c-BAs, Ti in an interstitial position by HSE06 -> closest titanium–boron distance, charge state +2 2.13 angstrom, closest titanium–boron distance, charge state 0 2.05 angstrom, closest titanium–boron distance, charge state -1 2.06 angstrom
zinc-blende BN, Ti in an interstitial position by DD-RSH-CAM -> closest titanium–boron distance, charge state -2 1.86 angstrom